Calculated properties

Task: estimate the r2SCAN+U result for monoclinic W12CuY11O48 in C2/m.
Answer: energy of formation -2.80 eV/atom

Q: What does r2SCAN give for Cs4Zn3F10 in Cmce?
A: The energy of formation is -2.82 eV/atom.

Task: estimate the r2SCAN result for orthorhombic ReCrB4 in Pmma.
Answer: energy of formation -0.34 eV/atom

Q: What does r2SCAN+U give for orthorhombic Ni4CuO5 in Pnnm?
A: The energy of formation is -1.12 eV/atom.

Task: estimate the r2SCAN+rVV10 result for rhombohedral Al2FeTe4 in R-3m.
Answer: energy of formation -0.34 eV/atom

Task: estimate the r2SCAN result for lacunar spinel GaV4Se8 in F-43m.
Answer: energy of formation -0.92 eV/atom

Q: What does r2SCAN give for trigonal GaRh3Sb in P3m1?
A: The energy of formation is -0.43 eV/atom.

Q: What does r2SCAN give for Li2ZnF4 in Fd-3m?
A: The energy of formation is -2.90 eV/atom.

Task: estimate the r2SCAN+rVV10 result for rhombohedral In3Se2 in R-3m.
Answer: energy of formation -0.48 eV/atom

Q: What does r2SCAN+rVV10 give for orthorhombic Li2TeO4 in Pbcn?
A: The energy of formation is -1.72 eV/atom.

Task: estimate the r2SCAN result for triclinic Bi7PmLa7IO32 in P1 (NM calculation).
Answer: energy of formation -2.10 eV/atom

Task: estimate the r2SCAN result for triclinic Nb6Sc5ZnO24 in P-1.
Answer: energy of formation -3.14 eV/atom